DFT results

half-Heusler yttrium platinum antimonide, (110) surface plane, top layer YPtSb, then YPtSb, from the bulk band edges
functional: r²SCAN
ionization potential: 3.7 eV

orthorhombic Ba2Nd2Co4O11 (Pmmm, orthorhombic), (001) surface plane, top layer 2 O, then Ba, from the bulk band edges
functional: r²SCAN
remark: 4f levels left out
ionization potential: 2.9 eV

chalcopyrite CGSe, (101) surface plane, top layer Cu, then Se and Cu, from the bulk band edges
functional: HSE
ionization potential: 5.5 eV

orthorhombic zirconium(IV) molybdate, (010) surface plane, top layer half a plane of O, then O, Mo, 2 O, Zr, half a plane of O and O, from the bulk band edges
functional: HSE
ionization potential: 11.2 eV

rhombohedral MgCd4S5 (R3m, rhombohedral), (11-20) surface plane, top layer MgCd4S5, then MgCd4S5, from the bulk band edges
functional: HSE
ionization potential: 6.6 eV

orthorhombic antiperovskite Ba3SiO, (010) surface plane, top layer half a plane of Ba, then BaSi, from the bulk band edges
functional: HSE
ionization potential: 2.2 eV

cubic holmia, (111) surface plane, top layer 3 O, then 3 O and 3 O, from the bulk band edges
functional: HSE
remark: 4f levels left out
ionization potential: 7.0 eV

CaCu3O4 (Pm-3n), (100) surface, ending in half a plane of CaCu2 over CuO4, from the bulk band edges
functional: HSE
ionization potential: 3.7 eV